DFT results

Q: What does HSE06 give for La- and V-codoped o-HfO2 (Pca2₁), La at 3.12% and V at 3.12% of the cation sublattice (zero pressure, one Hf30LaVO64 SQS) (remark: not checked against measurements)?
A: The computed band gap (counting any defect levels) is 3.40 eV.

Task: estimate the HSE06 on r2SCAN+rVV10 geometries result for Al- and V-codoped o-HfO2 (Pca2₁), Al at 3.12% and V at 3.12% of the cation sublattice (fully relaxed, one Hf30AlVO64 SQS, uniform switching through the tetragonal P4_2/nmc structure) (remark: the tetragonal structure is distorted).
Answer: computed band gap (at the transition state) 3.61 eV

Q: What does HSE06 on r2SCAN+rVV10 geometries give for In-substituted wurtzite GaN (8.33% cation-site substitution) ((0001)-oriented film at +1% epitaxial strain, biaxial, one Ga44In4N48 special quasirandom structure, uniform switching through the hexagonal layered (h-BN-type) phase)?
A: The computed band gap (at the transition state) is 2.88 eV.

Q: What does HSE06 on r2SCAN+rVV10 geometries give for Sr-substituted polar orthorhombic Hf0.5Zr0.5O2 with Sr on 6.25% of cation sites and 3.12% of the O sites vacant to compensate it ((001)-oriented film at -2% biaxial strain, single Hf15Zr15Sr2O62 special quasirandom structure) (remark: not checked against measurements)?
A: The computed band gap (counting any defect levels) is 5.22 eV.

Q: What does DD-PBE0 on r2SCAN+rVV10 geometries give for NaTaO3 (perovskite) (film orientation: (110), biaxial strain: 0%, SG: P-1) (remark: not checked against measurements)?
A: The computed band gap is 4.49 eV.

Q: What does HSE06 on r2SCAN+rVV10 geometries give for wurtzite-structure Zn0.67Mg0.33O with 8.33% cation-site occupancy by gallium and 4.17% charge-compensating metal-site vacancies (zero stress, single Zn26Mg16Ga4O48 SQS, lowest-energy unconstrained switching path found, 48 f.u. reversed)?
A: The computed band gap (at the transition state) is 2.90 eV.

Task: estimate the HSE06 on r2SCAN+rVV10 geometries result for monoclinic P21/c ZrO2 doped with 6.25% Sn on the cation sites (coherent with the (001) plane of the polar phase at -2% biaxial strain, in its own most stable orientation, one SQS supercell (Zr30Sn2O64)) (remark: not checked against measurements).
Answer: computed band gap (counting any defect levels) 5.23 eV

Q: What does HSE06 on r2SCAN+rVV10 geometries give for Pca2₁ Hf0.5Zr0.5O2 with 12.5% Y on cation sites and 6.25% F on anion sites (zero stress, single Hf14Zr14Y4O60F4 SQS, lowest-energy unconstrained switching path found, 32 f.u. reversed)?
A: The computed band gap (at the transition state) is 5.81 eV.

Q: What does HSE06 on r2SCAN+rVV10 geometries give for Pca2₁ Hf0.5Zr0.5O2 with 12.5% Ta on cation sites and 6.25% N on anion sites (zero stress, one Hf14Zr14Ta4O60N4 SQS supercell, coherent switching, oxygen moving across the cation planes, Pbcm pathway)?
A: The computed band gap (at the transition state) is 4.42 eV.

Task: estimate the PBEsol result for Sr5Zr4O13 in Cmc21 (remark: this method missed its lab check).
Answer: computed band gap 3.75 eV

Q: What does r2SCAN+rVV10 give for zinc blende GaN co-doped with 6.25% Zn and 2.08% W on the cation sites (zero pressure, one Ga44Zn3WN48 SQS) (remark: the same calculation in HSE06 missed its lab check)?
A: The computed band gap (counting any defect levels) is 1.90 eV.

Q: What does HSE06 on r2SCAN+rVV10 geometries give for Li/P co-doped rocksalt GaN with 8.33% Li and 8.33% P on the cation sites (zero pressure, one Ga40Li4P4N48 SQS) (remark: this method missed its lab check)?
A: The computed band gap (counting any defect levels) is 2.76 eV.